Calculated properties

According to r2SCAN+rVV10, C4H17N2O12P3Zn2 (space group Pc) has an elastic stiffness constant C11 of 72.4 GPa, an elastic stiffness constant C12 of 26.7 GPa, an elastic stiffness constant C13 of 37.8 GPa, an elastic stiffness constant C22 of 52.3 GPa, an elastic stiffness constant C23 of 27.4 GPa and an elastic stiffness constant C33 of 59.4 GPa.
According to DFT (r2SCAN), Pr2OSe2 (space group P21/c) has a K/G of 2.20, a speed of longitudinal sound waves of 4.45 km/s, a transverse acoustic velocity of 2.37 km/s, an average speed of sound of 2.64 km/s, a Debye temp. of 272 K and a minimum phonon thermal conductivity of 0.61 W/m-K.
At the DFT (r2SCAN) level, LiYb2Fe2N3 (space group C2/c) shows a minimum iron–nitrogen bond distance d_min of 1.87 angstrom, a minimum lithium–nitrogen bond distance d_min of 1.99 angstrom and a minimum ytterbium–nitrogen bond distance d_min of 2.33 angstrom.
At the DFT (r2SCAN) level, the Cu-Al compound Cu2Al3 (space group R-3m) shows an electron occupation of the 3d subshell per copper atom of 9.7, a centroid of the occupied Cu 3d PDOS (E_F = 0) of -3.87 eV, an electron occupation of the 3p subshell per aluminum atom of 2.4 and a centroid of the occupied Al 3p PDOS (E_F = 0) of -4.46 eV.
According to DFT (r2SCAN), the Pr-Mg-Co compound Pr4MgCo (space group F-43m) has a V/N of 29 A^3/atom.
At the r2SCAN+U+rVV10 level, CsCdCrCl6 (space group P312) shows a V/N of 31 A^3/atom.
At the r2SCAN+rVV10 level, Sr2La4Sb3N2 (space group I4/mmm) shows an electron occupation of the 5d subshell per lanthanum atom of 1.8, a centroid of the occupied La 5d PDOS (E_F = 0) of -2.58 eV, an electron occupation of the 4f subshell per lanthanum atom of 0.2, a centroid of the occupied La 4f PDOS (E_F = 0) of -1.99 eV, an electron occupation of the 5s subshell per antimony atom of 1.6 and a centroid of the occupied Sb 5s PDOS (E_F = 0) of -9.02 eV.
According to DFT (r2SCAN), SrBOF3 (space group P21/c) has a m_e* of 0.57 m_0.
At the DFT (r2SCAN) level, HfZrGe (hafnium zirconium germanide) (space group I4/mmm) shows a CIE 1976 lightness of 77, a colour parameter a* of 0.00, a CIELAB b* of 3 and a chroma (C*_ab) of 3.
At the r2SCAN+rVV10 level, C18H16CdN14O2 (space group P-1) shows an elastic stiffness constant C44 of 25.8 GPa, an elastic stiffness constant C55 of 6.6 GPa, an elastic stiffness constant C66 of 7.7 GPa, an elastic stiffness constant C14 of 2.5 GPa, an elastic stiffness constant C15 of 0.2 GPa and an elastic stiffness constant C16 of -2.0 GPa.
At the DFT (r2SCAN) level, Ta2Ni9Ge (tantalum nickel germanide) (space group P4/mmm) shows an E_f of -0.3 eV per atom.
According to DFT (r2SCAN), the V-Co compound V3Co5 (space group Cmmm) has an imaginary part of the interband dielectric function at 0.5 eV of 48, an imaginary part of the interband dielectric function at 0.75 eV of 42, an imaginary part of the interband dielectric function at 1 eV of 41, an imaginary part of the interband dielectric function at 1.25 eV of 36, an imaginary part of the interband dielectric function at 1.5 eV of 40 and an imaginary part of the interband dielectric function at 2 eV of 37.
At the DFT (r2SCAN) level, Ba6RhPtAu (space group P-31c) shows a mean net atomic charge of Ba from Bader analysis of 0.90 e, a mean net atomic charge of Rh from Bader analysis of -1.90 e, a mean net atomic charge of Pt from Bader analysis of -1.78 e and a mean net atomic charge of Au from Bader analysis of -1.56 e.
According to DFT (r2SCAN), Ca4AgAuN (calcium silver gold nitride) (space group Cmcm) has a mean net atomic charge of Ca from Bader analysis of 1.37 e, a mean net atomic charge of Ag from Bader analysis of -1.65 e, a mean net atomic charge of Au from Bader analysis of -1.80 e and a mean net atomic charge of N from Bader analysis of -2.02 e.
At the DFT (r2SCAN) level, Rb2LiVO4 (space group Cmc21) shows a hole effective mass along [100] of 2.4 m_0, a hole effective mass along c of 8.7 m_0 and an effective hole mass parallel to b of 40 m_0.
At the DFT (r2SCAN) level, the La-Sc-Pt compound LaScPt (space group P4/nmm) shows a Sc quadrupolar coupling magnitude of 10.8 MHz and a frequency of the uppermost Sc NQR line of 2.32 MHz.